First-principles data

* PtBa<sub>3</sub>S<sub>2</sub> in Immm, (1 0 3) slab, terminated by PtBa3S2 over PtBa3S2: r²SCAN+rVV10 mean of the two principal surface stresses (tension positive) 0.7 N/m
* tetragonal Nb<sub>4</sub>N<sub>3</sub>, (1 0 0) slab, terminated by Nb<sub>4</sub>N<sub>3</sub> over Nb<sub>4</sub>N<sub>3</sub>: r²SCAN mean of the two principal surface stresses (tension positive) 3.9 N/m